B3LYP-D4/C-PCM predicts that the first transition state (TS1) of aqueous Si–N bond cleavage by H2O, assisted by H3PO4, in the Si(NHSiH3)2(NH2)-NH2 cluster model of silicon nitride (3 further explicit waters, etchant at 1 mol/L, associative path; at this point: Si-O forms) has a length of the Si–N bond to the leaving group of 1.729 Å, a magnitude of the imaginary vibrational frequency of 75 1/cm, a d(Si–O) of the forming bond of 2.247 Å and an angle of the bond being formed to the leaving-group bond of 82 degrees.